| compound | case | method | remark | result |
|---|---|---|---|---|
| H3PO4 attack on a SiF3-OSiF3 cluster representing SiO2 with Si–O bond rupture in aqueous medium | 3 additional explicit water molecules, 1 M etchant, associative mechanism | r2SCAN-D4/SMD//B3LYP-D4 | this method missed its lab check; the change with temperature is unreliable | log10 of the Eyring rate per bond in s⁻¹ (80 °C, 1 mol/L of etchant) 7.2; log10 of the Eyring rate per bond in s⁻¹ (160 °C, 1 mol/L of etchant) 6.1 |
| Ge-Ge cleavage by HF2⁻(aq) in SiGe modeled as the Ge(SiH3)2(OH)-GeH3 cluster | direct reaction in 1 M etchant without forming an adduct, 3 extra explicit solvent waters | LC-ωPBE-D3(BJ)/SMD//B3LYP-D4 | this method missed its lab check; ωB97M-V's barriers for Ge and SiGe are far above those from measured etch rates | log10 of the Eyring rate per bond in s⁻¹ (25 °C, 1 mol/L of etchant) -13.0 |